DFT results

Task: estimate the r2SCAN+rVV10 result for a short-circuited Mo(110)/Hf<sub>0.5</sub>Zr<sub>0.5</sub>O<sub>2</sub>(001)/Mo(110) capacitor with a polar Pca2_1 film (8 cation planes thick, ordered alloy, bcc Mo strained to fit the film, abrupt single-domain model, polarization counted from cubic fluorite, with 1/2 O removed and 1/2 F added for each outermost cation at its top interface, polarized away from the top interface, at the interface that the polarization points toward) (remark: not checked against measurements; the film reconstructed here).
Answer: areal density of O(film)–Mo(electrode) contacts 11.4 per nm², d<sub>min</sub>(O_film–Mo_electrode) 2.12 angstrom, average O–Mo contact length (O in the film, Mo in the electrode) 2.17 angstrom, areal density of Hf(film)–Mo(electrode) contacts 13.9 per nm², d<sub>min</sub>(Hf_film–Mo_electrode) 2.78 angstrom and average Hf–Mo contact length (Hf in the film, Mo in the electrode) 3.27 angstrom